| crystal | space group | method | atomic volume [Å³ per atom] |
|---|---|---|---|
| PbS2 | P63mc | rev-vdW-DF2 | 23.7 |
| Cd4S4SeZn | P1, triclinic | PET-OMAD-S (machine-learned potential) | 24.1 |